Computed values

transition-state theory on r2SCAN+rVV10 gives the etch step (*N)2(*NH)SiCl + HF(g) → (*N)2SiClF···*NH2 (HF adding across the Si-N back bond (to *NH)) on β-Si₃N₄(0001) (NH₂: 6.0 nm⁻², NH: 6.0 nm⁻²) (1.50 nm² cell) (remark: this method missed its lab check on barriers; a higher saddle may lie on the way) a common logarithm of the rate coefficient in s⁻¹ for crossing the barrier from the adsorbed state at 25 °C of -14.7 and a common logarithm of the rate coefficient in s⁻¹ for crossing the barrier from the adsorbed state at 250 °C of -3.0.
transition-state theory on HSE06-D3(BJ)//r2SCAN+rVV10 predicts that the reaction O-H* + O-Zr(OH)3* → (O)2Zr(OH)2* + H2O (condensation; following O-H* + ZrCl4 → O-ZrCl3* + HCl and then O-ZrCl3* + H2O → O-ZrCl2(OH)* + HCl and then O-ZrCl2(OH)* + H2O → O-ZrCl(OH)2* + HCl and then O-ZrCl(OH)2* + H2O → O-Zr(OH)3* + HCl; the grafted Zr is bonded to one O and one OH of the surface) on amorphous SiO2 with 4.1 OH per nm² (1.45 nm² cell) (remark: not checked against measurements; may be largely strain; one patch of a glass that a learned potential made) has a decimal log of the per-second rate constant for surmounting the reaction barrier at 100 °C of 7.3, a decimal log of the per-second rate constant for surmounting the reaction barrier at 200 °C of 8.4, a decimal log of the per-second rate constant for surmounting the reaction barrier at 300 °C of 9.1 and a decimal log of the per-second rate constant for surmounting the reaction barrier at 400 °C of 9.6.
transition-state theory on HSE06-D3(BJ)//r2SCAN+rVV10 gives the reaction SiH2Cl* → SiH2* + Cl* (decomposition of an adsorbed fragment; the group's Cl moves to a surface Ge atom that is three or more bonds from its site, and its Si atom bonds to a surface Ge atom that is two bonds from its site) at the two atoms of one dimer (Ge-SiH2Cl and Ge-Cl) on otherwise clean Ge(001)-2×1 with an in-plane strain of −3.0% (2.41 nm² cell) (remark: r2SCAN+rVV10 missed its lab check on barriers; a higher saddle may lie on the way; a state with two lone dangling bonds may have a lower, spin-polarized form; other bonds change too; the reference surface relaxed to a lower form) a log10 of k in 1/s for the activated step at a temperature of 300 °C of 0.2, a log10 of k in 1/s for the activated step at a temperature of 400 °C of 2.0 and a log10 of k in 1/s for the activated step at a temperature of 500 °C of 3.3.
transition-state theory on HSE06-D3(BJ)//r2SCAN+rVV10 predicts that the reaction Ge2H6(g) → GeH3* + GeH3* (dissociative adsorption; the two halves go to facing atoms of two dimer rows) at whichever two nearby dimer atoms give the lowest path (bare Si and bare Si) on clean strained Si(001)-(2×1), ε_∥ = +1.5% (2.44 nm² cell) (remark: r2SCAN+rVV10 missed its lab check on barriers; a barrierless path may exist; a spin crossing wasn't calculated; the path was followed in a higher electronic state) has a log10 of the rate coefficient in s⁻¹ for crossing the barrier out of the adsorbed state at 800 °C of 9.9 and a log10 of the rate coefficient in s⁻¹ for crossing the barrier out of the adsorbed state at 1000 °C of 10.4.